Simulation summary

bare Mo(110) surface, MoO2Cl2 adsorbed on a full inhibitor layer of 1-hexyne (bound by BuCCH → C6H9* + ½ H2; 5.9 per nm²), 10 Pa gas pressure, 1.54 nm² cell by transition-state theory on optB88-vdW//r²SCAN+rVV10 (remark: not checked against measurements; with estimated vibrations) → log10(equilibrium coverage) of the molecularly adsorbed species at 400 °C, as a fraction of sites and with reactions neglected -9.3
amorphous HfO2 with 6.7×10¹⁴ OH/cm², HfI4 adsorbed on a full inhibitor layer of trimethoxy(propyl)silane (bound by Si(nPr)(OMe)3 + H* → SiC5H13O2* + CH4O; 2.5 per nm²), less one molecule per cell,, 10 Pa gas pressure, 1.19 nm² cell by transition-state theory on optB88-vdW//r²SCAN+rVV10 (remark: not checked against measurements; one patch of a glass that a learned potential made; with estimated vibrations) → log10(equilibrium coverage) of the molecularly adsorbed species at 250 °C, as a fraction of sites and with reactions neglected -0.3
amorphous SiO2 with 4.1 OH per nm², MoCl5 adsorbed on a full inhibitor layer of CF3COOH (bound by CF3COOH + OH* → C2O2F3* + H2O; 3.4 per nm²), less one molecule per cell,, 1.45 nm² cell, gas at 10 Pa by transition-state theory on r²SCAN+rVV10 (remark: not checked against measurements; one patch of a glass that a learned potential made; the slab has a lower form; with estimated vibrations) → log10(equilibrium coverage) of the molecularly adsorbed species at 400 °C, as a fraction of sites and with reactions neglected -8.1
bare Co(0001) surface, pentakis(dimethylamido)tantalum adsorbed, 10 Pa gas pressure, 0.84 nm² cell by transition-state theory on optB88-vdW//r²SCAN+rVV10 (remark: not checked against measurements; crowded by its periodic images) → log10(equilibrium coverage) of the molecularly adsorbed species at 250 °C, as a fraction of sites and with reactions neglected -0.6